Computed values

Crystal, Symmetry, System, Method, Remark, Result
perovskite BaTiO3 with 4 La for Ba and 4 Sc for Ti in 8 formula units, -, "one quasi-random cell, stress-free, space group Cc, pseudocubic axes a ≤ b ≤ c", r2SCAN+rVV10, "this method missed its lab check; the cell is polar, so this may be a frozen ferroelectric's response", soft-mode wavenumber along a 146 1/cm; b-axis soft-mode frequency 146 1/cm; ω_soft (E ∥ c) 81 1/cm; a-axis soft-mode contribution normalized to the a-axis ionic dielectric constant 0.12; soft-mode fraction of the ionic dielectric constant along b 0.12; relative contribution of the soft mode to the lattice dielectric constant along c 0.10
low quartz SiO2(10-10) with 7.6 vicinal silanols per square nanometre, -, "etch step (*O)3Si(OH) + HF(g) → (*O)2SiF(OH) + *OH (HF breaking the Si-O back bond, with a neighbouring group of the surface as the proton's relay), simulation cell of 1.31 nm²", transition-state theory on rev-vdW-DF2//r2SCAN+rVV10, r2SCAN+rVV10 missed its lab check on barriers, "log10 of the reaction rate per free site in s⁻¹ from the gas phase at 1 Torr and 25 °C -23.8; log10 of the reaction rate per free site in s⁻¹ from the gas phase at 1 Torr and 250 °C -12.8; log10 of the reaction rate per free site in s⁻¹ from the gas phase at 1 Torr and 600 °C -6.9; log10 of the forward rate constant (s⁻¹) at 25 °C, starting from the adsorbed reactant -23.7; log10 of the forward rate constant (s⁻¹) at 250 °C, starting from the adsorbed reactant -8.4; log10 of the forward rate constant (s⁻¹) at 600 °C, starting from the adsorbed reactant -0.3"
H-terminated Ge(100)-(2×1) (one H per dimer atom), -, "recoil ejection of Ge from the surface, Ge kicked along the outward surface normal with 10.96 eV, bonded by 4 Ge-Ge bonds, 2.72 Å beneath the topmost atom, 1.28 nm² supercell, T = 0 K, single trajectory", r2SCAN molecular dynamics, -, kinetic energy of the germanium atom's motion normal to the surface at 268.82 fs into the trajectory 0.37 eV
O ingress at the Si-terminated (021) face of ZrSi2, -, "axes c < a < b, the most weakly bound atom of an adsorbed layer of 9.8 O atoms/nm² (6 per cell), with the others left on the surface, from its most stable site up to 2.58 Å deep to that 2.58 to 5.16 Å deep", rev-vdW-DF2, "not checked against measurements; metastable, as a structure with a displaced host atom lies lower", overall electronic energy barrier (w/o ZPVE) 2.46 eV; change in the energy barrier on including zero-point energy -0.02 eV; pre-exponential factor at 300 °C 5.5e+12 s⁻¹
ScAl7N8, Cm, "Ca incorporated on the Sc sublattice (Ca_Sc), alloy with an ordered atomic arrangement", HSE06 hybrid DFT, a lower state may be missing; a further charge may be stable; not checked against measurements, highest thermodynamically stable charge state 2 e; lowest stable charge state q -1 e
atomic F on the Si/Ti-terminated TiSi(210) surface, -, "axes b < c < a, the most weakly bound atom of an adsorbed layer of 5.1 F atoms/nm² (5 per cell), with the others left on the surface, most stable site", rev-vdW-DF2, -, "maximum host displacement Δr_max due to all F atoms in the cell 0.41 Å; E_strain of the host lattice (whole cell, due to all F atoms) 2.44 eV"
"Tl-doped Si3Ge (P-4m2, 2.08% of Si sites substituted, 7.5×10²⁰ cm⁻³)", -, "chemically ordered alloy, neutral supercell dopants, site coordinated by 2 Si + 2 Ge, host r2SCAN lattice constants, mm2 site symmetry, SOC neglected", TASK on r2SCAN geometries, "not checked against measurements; another form is close in energy, and other methods may prefer it", hole Fermi energy (E_v − E_F) with the acceptors replaced by host atoms and their holes compensated by jellium 0.317 eV
reaction MoH2Cp2* → MoH2(Cp)* + (Cp)* on Mo(110) precovered with 10.3 CO per nm², -, in-plane cell area 1.75 nm², RPBE//rev-vdW-DF2, "an adsorbate's ring lies on the surface, and has nearly left its metal; an adsorbed state may be short-lived; the saddle has no imaginary mode on a rigid slab; the reactant is unbound in this method, so this means little", activation barrier relative to the adsorbed reactant 0.52 eV